{"formula": "rhombohedral ordered AlP0.2As0.8", "sg": "No. 160", "case": "biaxial ε∥ = +0.5%, (0001) plane", "xc": "revTPSS", "atomic volume [Å³/atom]": 22.6}
{"formula": "orthorhombic AlGa2In2As5", "sg": "No. 22", "case": "0% unlike-species pairs, Imm2 ordering", "xc": "GFN1-xTB (tight binding)", "atomic volume [Å³/atom]": 24.4}